Calculated properties

crystal  symmetry  system  method  remark  result
Al3Sc  Pm-3m  free-standing 1.18 nm thick (111) film, 5 layers of atoms, upper face decorated with ordered nitrogen adatoms (3.5 nm⁻²), J ∥ [1-21], T = 300 K  PBEsol on rescaled r2SCAN geometries  not checked against measurements  ballistic conductance per unit width 4.61 G₀/nm; ballistic conductance per unit area 0.304 ×10¹⁵ S/m²; ballistic conductance per area normalized to the bulk value 0.536; conductivity relative to bulk at the same constant relaxation time 0.243; fraction of the adsorbate-free film's ballistic conductance along the same lattice direction 0.870
Nb  Im-3m  free-standing 0.5 nm thick (100) film, [001] transport, 3 ML slab, 300 K  PBEsol on rescaled r2SCAN geometries  not checked against measurements  Sharvin conductance per unit width with EF shifted by -0.2 eV 8.68 G₀/nm; Sharvin conductance per unit width with EF shifted by -0.1 eV 8.32 G₀/nm; Sharvin conductance per unit width with EF shifted by +0.1 eV 5.26 G₀/nm; Sharvin conductance per unit width with EF shifted by +0.2 eV 4.16 G₀/nm
TaAs  I41md  free-standing 0.52 nm thick (100) film, [001] transport, 3 ML slab, 300 K  DFT-r2SCAN  not checked against measurements  ballistic conductance per unit width 1.20 G₀/nm; ballistic conductance per unit area 0.181 ×10¹⁵ S/m²; ballistic conductance per area normalized to the bulk value 9.77; conductivity relative to bulk at the same constant relaxation time 7.63
NiAl  Pm-3m  free-standing 0.61 nm thick (110) film, 3 atomic layers, with 8.6 Cl atoms/nm² adsorbed in an ordered layer on the top face, 300 K, current along [1-10]  DFT-r2SCAN  not checked against measurements; the adsorbed atoms are so close that they probably repel and overlap  ballistic conductance per unit width 4.73 G₀/nm; ballistic conductance per unit area 0.604 ×10¹⁵ S/m²; ballistic conductance per area normalized to the bulk value 0.588; conductivity relative to bulk at the same constant relaxation time 0.356; fraction of the adsorbate-free film's ballistic conductance along the same lattice direction 0.709